* (110)-oriented TiTaSi$_4$ surface (C2/m), 6.9 Å film: DFT-r2SCAN electronic density of states near the Fermi level (within about 0.2 eV) 0.577 states/eV per atom
* SnSi2Ge3 (Imm2): DFT (LDA) enthalpy of formation 0.04 eV per atom
* Li4OI2 (I4/mmm), sheet, 1 layer: PBE+D3(BJ) mean NN distance 2.180 Å, out-of-plane distance between the outermost atoms 4.780 Å, a-axis length 3.985 Å
* RuCo$_3$Ni$_2$ (P3m1): DFT-PBEsol electronic density of states near the Fermi level (within about 0.2 eV) 1.136 states/eV per atom, spin polarisation in the vicinity of the Fermi level -49.22 %, maximum spin magnetic moment on a single atom 1.730 μB
* alpha2-Ti$_3$Al, In$_{\mathrm{Al}}$ defect, 1 in 6: DFT (LDA) substitution energy 0.41 eV
* Rb$_2$CaSnCl$_5$Br (Amm2): DFT-PBEsol (remark: doubtful) m$_e$* 0.46 m_e
* vacancy-ordered double perovskite Rb2TeBr6 (Fm-3m), neutral Br vacancy, 36-atom cell, from the pure elements: DFT-PBE E$_{form}$ 1.48 eV
* NaLi$_4$ReO$_6$ (C2): DFT-PBEsol cell volume per atom 9.3 Å^3/atom